DFT results

At the DFT-r2SCAN level, zincblende SZn shows an electronic dielectric permittivity εel (r2SCAN meta-GGA) of 5.43. Experiment gives SZn (F-43m) an electronic permittivity of 5.07 (zincblende).
At the DFT-r2SCAN level, monoclinic BiO₂Rb (space group C2/c, #15) shows an electronic dielectric permittivity εel (r2SCAN meta-GGA) of 3.57.
According to DFT-r2SCAN, monoclinic Br₆Cs₂GePb (space group P2₁/m, #11) has an electronic dielectric permittivity εel (r2SCAN meta-GGA) of 3.60.
According to DFT-r2SCAN, cubic CsK₂Sb (space group Fm3̄m, #225) has an electronic dielectric permittivity εel (r2SCAN meta-GGA) of 6.09.